Simulation summary

orthorhombic Ta2CrAg2 (No. 69) (P = 7.5 GPa) was studied in GGA-PBE, where its DOS within ~0.2 eV of EF equals 0.721 states/eV per atom, its degree of spin polarisation around EF equals 8.53 % and its maximum local spin moment equals 3.419 μB.

Within GGA-PBEsol, Ti4MoCN4 (Imm2) is found to have a DOS within ~0.2 eV of EF of 0.457 states/eV per atom.

cubic LaBi3 (No. 221) was studied in GGA-PBEsol (remark: doubtful), where its DOS within ~0.2 eV of EF equals 0.610 states/eV per atom and its Fermi-surface average of vF equals 6.977 10⁵ m/s.

Within r²SCAN, trigonal Ge2ScGaTe5 (No. 156) is found to have a DOS within ~0.2 eV of EF of 0.336 states/eV per atom.

Within GGA-PBEsol, monoclinic Zr5CN4 (No. 12) (biaxially strained by +3% in the (001) plane, cell otherwise fixed) is found to have a DOS within ~0.2 eV of EF of 0.313 states/eV per atom, an E(ε) − E(0) of 39.22 meV per atom and an average of the two in-plane principal stresses (tension taken as positive) of 16.39 GPa.

Within r²SCAN, rhombohedral NaHgBr2 (No. 166) is found to have a DOS within ~0.2 eV of EF of 0.993 states/eV per atom and a Fermi-surface average of vF of 1.789 10⁵ m/s.

Within GGA-PBEsol, rhombohedral HfNbCSi (No. 160) (using the TiNbCSi cell parameters) is found to have a DOS within ~0.2 eV of EF of 0.533 states/eV per atom and a Fermi-surface average of vF of 4.450 10⁵ m/s.

Within r²SCAN, rhombohedral VAlO3 (No. 161) (spin polarisation off) is found to have a DOS within ~0.2 eV of EF of 0.969 states/eV per atom.

Within GGA-PBEsol, PtIn2 (Fm-3m) is found to have a DOS within ~0.2 eV of EF of 0.385 states/eV per atom and a Fermi-surface average of vF of 11.24 10⁵ m/s.

hexagonal SbVC2 (No. 186) was studied in GGA-PBEsol, where its DOS within ~0.2 eV of EF equals 0.562 states/eV per atom.

orthorhombic ZrTaSi2 (No. 47) was studied in GGA-PBE, where its DOS within ~0.2 eV of EF equals 0.528 states/eV per atom, its isotropic shear modulus μ (Hill approximation) equals 66.50 GPa, its Young's modulus (Voigt–Reuss–Hill average) equals 172.9 GPa, its VRH Poisson's ratio equals 0.300, its longitudinal sound velocity vl (polycrystalline) equals 5.379 km s⁻¹ and its transverse sound velocity vt of the polycrystalline aggregate equals 2.876 km s⁻¹.

PdNiSi (P3m1) (+0.5% uniaxial strain along [1-100]) was studied in GGA-PBEsol, where its DOS within ~0.2 eV of EF equals 0.498 states/eV per atom, its E(ε) − E(0) equals 0.117 meV per atom and its stress along the uniaxial loading direction (positive for tension) equals 0.491 GPa.

Ag3In3Sn2 (Pmm2) (at 4 GPa) was studied in GGA-PBEsol, where its DOS within ~0.2 eV of EF equals 0.357 states/eV per atom.

Within GGA-PBEsol, orthorhombic TiVSi2 (No. 71) (+1% [001] uniaxial strain) is found to have a DOS within ~0.2 eV of EF of 0.644 states/eV per atom, a Fermi-surface average of vF of 4.036 10⁵ m/s, an E(ε) − E(0) of 0.508 meV per atom and a stress along the uniaxial loading direction (positive for tension) of 1.134 GPa.

Within GGA-PBEsol, tetragonal PtCo2Si3 (No. 123) is found to have a DOS within ~0.2 eV of EF of 0.748 states/eV per atom, a degree of spin polarisation around EF of -41.32 %, a maximum local spin moment of 0.370 μB, a Drude ħω_p (rms average over x, y and z) of 4.943 eV, an ab-plane unscreened plasma frequency of 5.042 eV and a Drude plasma frequency for light polarized along c of 4.739 eV.

hexagonal TaN (No. 187) (using the WN cell parameters) was studied in rSCAN, where its DOS within ~0.2 eV of EF equals 0.025 states/eV per atom.

Within GGA-PBEsol, orthorhombic CoFe (No. 74) (biaxially strained by +1.6% in the (001) plane, cell otherwise fixed) is found to have a DOS within ~0.2 eV of EF of 0.718 states/eV per atom, a Fermi-surface average of vF of 3.694 10⁵ m/s, a degree of spin polarisation around EF of -59.69 %, a maximum local spin moment of 2.636 μB, an E(ε) − E(0) of 8.425 meV per atom and an average of the two in-plane principal stresses (tension taken as positive) of 7.692 GPa. In the lab, unstrained CoFe (ordered CsCl type, Pm-3m) shows an ordered moment of 3.05 μB (for Fe, approximate).

Within GGA-PBE, rhombohedral In4GaBi5 (No. 160) (+0.75% biaxial strain parallel to (0001)) (remark: doubtful) is found to have a DOS within ~0.2 eV of EF of 0.137 states/eV per atom.

Within LDA, rhombohedral SnGe3 (No. 160) is found to have a DOS within ~0.2 eV of EF of 0.041 states/eV per atom.

TiMoSi (P3m1) was studied in LDA, where its DOS within ~0.2 eV of EF equals 0.632 states/eV per atom and its Fermi-surface average of vF equals 3.182 10⁵ m/s.

Within GGA-PBEsol, orthorhombic TiNiGe2 (No. 31) is found to have a DOS within ~0.2 eV of EF of 0.424 states/eV per atom.

Within MS2, orthorhombic TiTaNb2Ru4 (No. 38) (P = 6 GPa) is found to have a DOS within ~0.2 eV of EF of 0.902 states/eV per atom.

Within AM05, monoclinic GeSiCSn (No. 8) (P = 10 GPa) is found to have a DOS within ~0.2 eV of EF of 0.312 states/eV per atom.

RuRhCo2 (P3m1) (+1.5% biaxial strain in the (0001) plane, other dimensions held) was studied in rSCAN, where its DOS within ~0.2 eV of EF equals 1.050 states/eV per atom, its Fermi-surface average of vF equals 3.421 10⁵ m/s, its degree of spin polarisation around EF equals -19.49 % and its maximum local spin moment equals 1.959 μB.